Computed values

MS-PBEl run on monoclinic Y5O7 (#12), +4.5% [010] uniaxial strain finished: electronic density of states near the Fermi level (within about 0.4 eV) = 0.165 states/eV per atom
DFT (PBEsol) run on monoclinic Mg3Y2Lu2Co2 (#12), ordered C2/m structure with 75% unlike-atom pairs finished: electronic density of states near the Fermi level (within about 0.4 eV) = 0.896 states/eV per atom, Voigt–Reuss–Hill shear modulus = 25.37 GPa, isotropic Young's modulus in the Voigt–Reuss–Hill (VRH) scheme = 65.42 GPa, highest Γ-point phonon frequency of the simulation cell = 257.9 1/cm, total-energy difference E − E(ordered P2/m) = -6.066 meV/atom, VRH Poisson's ratio = 0.289
DFT-LDA run on rhombohedral In7PN4Sb2 (#160) finished: electronic density of states near the Fermi level (within about 0.4 eV) = 0.251 states/eV per atom
SOGGA run on BaCrF6 (R-3m), spins ferromagnetic finished: electronic density of states near the Fermi level (within about 0.4 eV) = 0.507 states/eV per atom, spin polarisation near the Fermi level = 100 %, maximum spin magnetic moment on a single atom = 1.911 μB
r2SCAN+SOC run on Ti2Ni2SiGe (P21/m), at 8 GPa (remark: doubtful: the average over energy may be far from the value at the Fermi level itself, and can even change the other way) finished: electronic density of states near the Fermi level (within about 0.4 eV) = 0.450 states/eV per atom
DFT (PBEsol) run on Co8InGeAl6 (Fmmm) finished: electronic density of states near the Fermi level (within about 0.4 eV) = 0.578 states/eV per atom, spin polarisation near the Fermi level = 13.53 %, maximum spin magnetic moment on a single atom = 0.312 μB
DFT (r2SCAN) run on trigonal Hf2NiCu3AlGa (#156), (0001) biaxial strain, ε = +1.5% finished: electronic density of states near the Fermi level (within about 0.4 eV) = 0.388 states/eV per atom, mean in-plane stress σ∥ (positive = tensile) = 4.525 GPa
WC run on monoclinic WTiSn2Se8 (#12), in the WTiSn2S8 lattice finished: electronic density of states near the Fermi level (within about 0.4 eV) = 0.463 states/eV per atom
DFT-LDA run on WSi2 (Pnma), -1.6% biaxial strain in the (001) plane finished: electronic density of states near the Fermi level (within about 0.4 eV) = 0.106 states/eV per atom, strain-induced change in total energy = 10.89 meV/atom, mean in-plane stress σ∥ (positive = tensile) = -8.016 GPa
DFT-LDA run on monoclinic Sn3Si3C4Ge2 (#8) finished: electronic density of states near the Fermi level (within about 0.4 eV) = 0.124 states/eV per atom
DFT (r2SCAN) run on monoclinic CrZrN2 (#12), uud state finished: electronic density of states near the Fermi level (within about 0.4 eV) = 0.399 states/eV per atom, spin polarisation near the Fermi level = 9.45 %, maximum spin magnetic moment on a single atom = 2.740 μB, E − E(FM start) = 119.8 meV per Cr atom
DFT (PBEsol) run on tetragonal Hf2MnPt9 (#123), magnetic moments reversed on every other (110) plane finished: electronic density of states near the Fermi level (within about 0.4 eV) = 0.541 states/eV per atom, maximum spin magnetic moment on a single atom = 3.970 μB, energy referenced to the solution from a ferromagnetic initial guess = 42.94 meV per Mn atom
rSCAN run on orthorhombic NbSi (#65) finished: electronic density of states near the Fermi level (within about 0.4 eV) = 0.491 states/eV per atom
DFT (r2SCAN) run on monoclinic SrCu5Te6 (#12) finished: electronic density of states near the Fermi level (within about 0.4 eV) = 0.388 states/eV per atom
PBEsol+SOC run on tetragonal YMn2C2 (#139), magnetic moments reversed on every other (100) plane finished: electronic density of states near the Fermi level (within about 0.4 eV) = 0.870 states/eV per atom, maximum spin magnetic moment on a single atom = 0.000 μB, energy referenced to the solution from a ferromagnetic initial guess = 11.83 meV per Mn atom
WC run on tetragonal Ni12AlBi3 (#123) finished: electronic density of states near the Fermi level (within about 0.4 eV) = 0.758 states/eV per atom